When orthorhombic Nb-Co compound NbCo5(100) (Cmmm, No. 65) (3.6 Å thick) is calculated with GGA-PBEsol, the DOS near EF (about ±0.2 eV) is 1.507 states/eV per atom, the degree of spin polarisation around EF is -41.08 % and the maximum atom-resolved spin moment is 1.494 μ_B.
We ran N12 on a neutral vacancy on the Rh sublattice (VRh) (next to 10 Pt and 2 Rh) in tetragonal Rh-Pt compound Rh3Pt5 (I4/mmm, No. 139) (calculated in a cell of 32 atoms) and found that its DOS near EF (about ±0.4 eV) is 1.644 states/eV per atom.
We ran GGA-PBEsol on tetragonal Ti-Ru-Al compound Ti5Ru4Al(110) (P4/mmm, No. 123) (8.7 Å thick) and found that its DOS near EF (about ±0.2 eV) is 0.777 states/eV per atom.
When a neutral Sb-on-P antisite in In5GaP4Sb2 (C222) (24-atom cell, from the pure elements) is calculated with MACE-MPA-0 (machine-learned potential), the formation enthalpy is 0.36 eV.